First-principles data

| Formula | Symmetry | Functional | Cell volume per atom [Å3/atom] |
|---|---|---|---|
| Cs3CuCd2F9 | C2/m | r2SCAN | 16.8 |
| La<sub>5</sub>CoGa<sub>2</sub> | No. 55 | r2SCAN | 28.9 |
| KMoTeO<sub>6</sub> | No. 163 | r2SCAN | 15.8 |
| C17H17I2N2P | P-1 | r2SCAN+rVV10 | 11.4 |
| Cu3Sn4 | R-3m | r2SCAN | 20.1 |
| CaIn<sub>2</sub>HfO<sub>6</sub> | No. 146 | r2SCAN | 13.1 |
| K2Hg2TeO6 | C2/m | r2SCAN | 16.5 |
| TaNbMo6 | P4/mmm | r2SCAN | 16.1 |
| C<sub>12</sub>H<sub>15</sub>ClO<sub>3</sub> | No. 4 | r2SCAN+rVV10 | 8.4 |
| HfZrMo | I4mm | r2SCAN | 20.2 |
| VMnIr<sub>6</sub> | No. 123 | r2SCAN | 13.9 |
| CsTl<sub>2</sub>TaO<sub>4</sub> | No. 44 | r2SCAN | 23.8 |
| Zn<sub>2</sub>MnO<sub>4</sub> | No. 95 | r2SCAN+U | 10.3 |
| Rh<sub>5</sub>Cu | No. 123 | r2SCAN | 13.4 |
| Ni<sub>2</sub>PtGe | No. 123 | r2SCAN | 12.5 |
| TlSrTeBr | R3m | r2SCAN+rVV10 | 37.0 |